Computed values

carbon diselenide (#64) | rev-vdW-DF2 | average volume per atom: 28.2 Å³ per atom
LiScO2 (Pnma), (001) surface | r2SCAN+rVV10 | surface energy σ: 1.33 J/m²
CaMgO6Te2 (#14), temperature: 300 | r2SCAN | LTC in the direction of easiest heat flow at room temperature from the phonon Boltzmann equation at the r2SCAN level: 4.58 W m⁻¹ K⁻¹ | r2SCAN-BTE orientationally averaged lattice thermal conductivity at room temperature in the isotopically pure limit: 4.01 W m⁻¹ K⁻¹ | τ_4ph⁻¹/τ_tot⁻¹ for heat-carrying modes (r2SCAN-BTE, T = 300 K): 4.0 % | cutoff MFP giving half of the total lattice thermal conductivity at room temperature by the BTE with the r2SCAN meta-GGA: 28.9 nm | a-axis lattice thermal conductivity at room temperature (r2SCAN, phonon BTE): 4.29 W m⁻¹ K⁻¹ | r2SCAN lattice thermal conductivity κL in the b direction at room temperature from the phonon Boltzmann equation: 3.65 W m⁻¹ K⁻¹
BiNd2Te4(031) slab (#74) | r2SCAN+rVV10 | surface energy σ: 0.50 J/m²
HfPt4TiZr2 (#8) | r2SCAN | net magnetization: 0.00 μB per atom
Cu2O4W (#2) | perturbation theory (r2SCAN) | electronic contribution to the dielectric constant as entered in AMSET: 6.5
Cd2TeS (R3m) | G₀W₀@r2SCAN (with r2SCAN's spin-orbit coupling added) | minimum vertical band gap from one-shot GW with spin-orbit coupling: 0.90 eV | calculated direct QP gap minus fundamental QP gap (G_0W_0, SOC included): 0.00 eV
cubic perovskite BaNbO3 (Pm-3m) | r2SCAN | bulk modulus K: 185 GPa
CaCsLaNi6P6 (#129) | r2SCAN | current spin polarisation (positive for majority spin): 0.00 % | min. plasma freq. over all directions: 0.48 eV | largest principal value of the plasma frequency tensor: 4.50 eV | ρ × λ: 16.3 10⁻¹⁶ Ω m² | ρλ along the best axis: 11.0 10⁻¹⁶ Ω m² | product of bulk resistivity and mean free path along the least favourable axis: 635.9 10⁻¹⁶ Ω m²
LiRhO2 (I41/amd), carriers: holes | HSE06 (remark: or more) | HSE06-calculated hole mass mh along the highest-mass direction: 50 m₀
AgLi15Mg9Pd11Sn12 (#156) | r2SCAN+rVV10 | average volume per atom: 16.6 Å³ per atom
HMo4N3(10-14) slab (#194) | PBEsol | surface energy σ: 2.62 J/m²